First-principles data

vacant O site in amorphous InGaZnO4 (270 K/ps quench), model 4 (168 atoms/cell), Fermi level at E_C, reservoir ½O2 / DD-PBE0 (remark: a learned potential made the glass; not checked against measurements; corrected for the glass's own relaxation) / E_f + E_m (lowest formation energy, long-range migration barrier), q = +2: 4.44 eV
O-site vacancy in 1:3 In:Zn amorphous oxide (cation atomic ratio), model 4 (153 atoms/cell), Fermi level at E_C, reservoir ½O2 / HSE06 (remark: a learned potential made the glass; not checked against measurements) / E_f + E_m (lowest formation energy, long-range migration barrier), q = +2: 3.25 eV
missing oxygen atom in amorphous In-Ga-Zn oxide with In, Ga and Zn in the atomic ratio 4:2:3, model 3 (168 atoms/cell), Fermi level at E_C, reservoir ½O2 / DD-PBE0 (remark: a learned potential made the glass; not checked against measurements; corrected for the glass's own relaxation) / E_f + E_m (lowest formation energy, long-range migration barrier), q = +2: 4.05 eV
hydrogen interstitial (H_i) in a-In-Ga-Zn-O with In:Ga:Zn = 1:3:6, model 1 (154 atoms/cell), Fermi level at E_C, reservoir ½H2 / HISS (remark: a learned potential made the glass; the activation energy is too high, to judge by measurements) / E_f + E_m (lowest formation energy, long-range migration barrier), q = +1: 0.78 eV
an O vacancy in amorphous In-Ga-Zn oxide (In:Ga:Zn = 3:2:1), 174-atom sample no. 1, Fermi level at the conduction band minimum, against ½O2 / r²SCAN (remark: a learned potential made the glass; not checked against measurements) / E_f + E_m (lowest formation energy, long-range migration barrier), q = +2: 3.39 eV
interstitial H in amorphous In-Ga oxide (In:Ga = 2:1), 180-atom sample no. 8, Fermi level at the conduction band minimum, against ½H2 / HSE06 (relaxed in HSE06) (remark: a learned potential made the glass; the activation energy is too high, to judge by measurements) / E_f + E_m (lowest formation energy, long-range migration barrier), q = +1: 0.16 eV
an O vacancy in amorphous In-Zn oxide (In:Zn = 1:5), 150-atom sample no. 1, Fermi level at the conduction band minimum, against ½O2 / DD-PBE0 (remark: a learned potential made the glass; not checked against measurements; corrected for the glass's own relaxation) / E_f + E_m (lowest formation energy, long-range migration barrier), q = +2: 3.62 eV
interstitial hydrogen in amorphous gallium zinc oxide (Ga:Zn = 5:1), model 2 (174 atoms/cell), Fermi level at E_C, reservoir ½H2 / DD-PBE0 (remark: a learned potential made the glass; the activation energy is too high, to judge by measurements) / E_f + E_m (lowest formation energy, long-range migration barrier), q = +1: 1.45 eV
interstitial hydrogen in amorphous indium gallium oxide (In:Ga = 1:2), averaged over samples, E_F at the CBM, relative to ½H2 / HSE06 (remark: a learned potential made the glass; the activation energy is too high, to judge by measurements) / E_f + E_m (lowest formation energy, long-range migration barrier), q = +1: 0.56 eV
an O vacancy in amorphous Ga-Zn oxide (Ga:Zn = 1:1), 162-atom sample no. 3, Fermi level at the conduction band minimum, against ½O2 / DD-PBE0 (remark: a learned potential made the glass; not checked against measurements) / E_f + E_m (lowest formation energy, long-range migration barrier), q = +2: 5.94 eV
an O vacancy in amorphous In-Ga-Zn oxide (In:Ga:Zn = 1:3:2), 168-atom sample no. 7, Fermi level at the conduction band minimum, against ½O2 / DD-PBE0 (remark: a learned potential made the glass; not checked against measurements) / E_f + E_m (lowest formation energy, long-range migration barrier), q = +2: 5.74 eV
missing oxygen atom in amorphous In-Ga-Zn oxide with In, Ga and Zn in the atomic ratio 10:1:1, model 2 (177 atoms/cell), Fermi level at E_C, reservoir ½O2 / r²SCAN (remark: a learned potential made the glass; not checked against measurements) / E_f + E_m (lowest formation energy, long-range migration barrier), q = +2: 2.41 eV
missing oxygen atom in amorphous In-Ga-Zn oxide with In, Ga and Zn in the atomic ratio 4:1:1, model 5 (174 atoms/cell), Fermi level at E_C, reservoir ½O2 / DD-PBE0 (remark: a learned potential made the glass; not checked against measurements; the highest saddle's energy is only estimated; a lower path may be missing) / E_f + E_m (lowest formation energy, long-range migration barrier), q = +2: 3.94 eV
O-site vacancy in 2:1 Ga:Zn amorphous oxide (cation atomic ratio), averaged over samples, E_F at the CBM, relative to ½O2 / HISS (remark: a learned potential made the glass; not checked against measurements) / E_f + E_m (lowest formation energy, long-range migration barrier), q = +2: 6.18 eV
interstitial hydrogen in amorphous gallium zinc oxide (Ga:Zn = 1:5), model 5 (150 atoms/cell), Fermi level at E_C, reservoir ½H2 / HSE06 (relaxed in HSE06) (remark: a learned potential made the glass; the activation energy is too high, to judge by measurements) / E_f + E_m (lowest formation energy, long-range migration barrier), q = +1: 0.55 eV
interstitial H in amorphous In-Ga-Zn oxide (In:Ga:Zn = 1:1:4), 156-atom sample no. 5, Fermi level at the conduction band minimum, against ½H2 / HISS (remark: a learned potential made the glass; the activation energy is too high, to judge by measurements) / E_f + E_m (lowest formation energy, long-range migration barrier), q = +1: 0.89 eV